Simulation summary

According to PBEsol+Gutzwiller, NiPd (R-3m) has a DFT+Gutzwiller mass renormalization of 1.50, a Sommerfeld coefficient γ per formula unit in the Gutzwiller approximation of 14.7 mJ/(mol K²) and a √⟨m_z²⟩ on the most magnetic site (DFT+Gutzwiller) of 1.20 Bohr magnetons.

According to r²SCAN, a (101) slab of BaBe(BF4)F3 (P2_1, no. 4) has a γ_surf of 0.31 J/m^2.

At the r2SCAN+rVV10 level, CoMnSe3 (Pmn2_1, no. 31) shows a calculated density of 6.39 g/cc, an energy relative to competing phases of 49 meV/atom, a cohesive energy (E_coh) of 3.85 eV atom⁻¹ and a total DOS at the Fermi energy of 0.16 per eV per atom.

At the HSE level, Zn2BeSe3 (Cmc2_1, no. 36) shows a theoretical smallest valence-to-conduction band separation at the same k-point of 3.26 eV and a theoretical E_gap with SO coupling of 3.12 eV.

According to r2SCANh, NbPO5 (C2, no. 5) has a net spin moment of 0.00 μ_B/atom.

According to G₀W₀@HSE06, Na2CdZnBr4 (I-42m, no. 121) has a minimum direct G0W0 band gap (HSE06 starting point) of 4.60 eV and a minimum direct gap minus fundamental gap (G0W0 on HSE06) of 0.36 eV.

According to r2SCAN+U, NaV2O5 (Pmmn, no. 59) (element: Na) has an average sodium binding energy Eb of 3.38 eV atom⁻¹, an average voltage for full Na extraction of 3.38 V, a Na-induced volumetric strain with respect to the empty framework of 8.8 %, an energy above competing phases after complete Na removal of 8 meV/atom and a V_avg for complete Na removal of 3.38 V.

At the r²SCAN level, In2SiO5 (C2/m, no. 12) shows an atomic volume of 14.4 Å^3/atom.

At the r²SCAN level, K8MnGa4Al3O16(OH)4 (P1, no. 1) shows an atomic volume of 14.1 Å^3/atom.

At the r2SCAN+D4 level, Nb2O3I4 (C2/c, no. 15) shows a shear modulus μ of 10 GPa and an elastic modulus (E) of 26 GPa.

According to r²SCAN, MoCoPt2 (P6_3/mmc, no. 194) has a theoretical E_gap of 0.00 eV.

At the r2SCAN+rVV10 level, YMg2PO6 (R-3) shows a theoretical E_gap of 5.22 eV.

According to r²SCAN, ZrNiPt (Pnma, no. 62) has a shear modulus μ of 39 GPa and an elastic modulus (E) of 109 GPa.

At the r²SCAN level, MnPd4Ag (P4/mmm, no. 123) shows a bulk elastic modulus of 153 GPa.

At the r²SCAN level, a (011) slab of ScTi2N2 (Immm, no. 71) shows a γ_surf of 2.31 J/m^2.

According to r²SCAN, Ni3GaAl (C2/m, no. 12) has a net spin moment of 0.00 μ_B/atom.

At the GGA-PBEsol level, Ir2OsO6 (P4_2/mnm, no. 136) shows a heat of formation of -0.94 eV atom⁻¹.

At the r2SCANh level, LiAgTi2N2S2 (Pmm2, no. 25) shows a net spin moment of 0.00 μ_B/atom.

According to r²SCAN, Sc3BBi (Pm-3m) has a net spin moment of 0.00 μ_B/atom.

According to r²SCAN, SrYO(BO3) (P-62m, no. 189) has a heat of formation of -3.25 eV atom⁻¹.

At the r2SCAN+rVV10 level, Sc2Sn2O5 (Pc, no. 7) shows an atomic volume of 14.6 Å^3/atom.

According to r²SCAN, a (001) slab of Cr6PdGa4 (P4/mmm, no. 123) has a γ_surf of 1.18 J/m^2.

At the r²SCAN level, Mg3VCoNi (F-43m) shows a bulk elastic modulus of 86 GPa.

At the r2SCAN+DMFT at 600 K with a fixed double counting, paramagnetic level, ScFeAl (Imma, no. 74) (double counting: fixed, bands: r2scan, kelvin: 600) shows a band gap of the paramagnetic state from DMFT of 0.0 eV, a maximum persistent local magnetic moment along one axis in the paramagnetic state (DMFT) of 0.80 Bohr magnetons and a maximum DMFT instantaneous local moment √⟨m_z²⟩ of 1.92 Bohr magnetons.